[r²SCAN+rVV10] litharge (lead(II) oxide), -1% axial strain in the [100] direction (remark: doubtful): hole mass (harmonic mean over directions) = 2.173 m_e
[WC] tetragonal zirconia (remark: doubtful): hole mass (harmonic mean over directions) = 1.566 m_e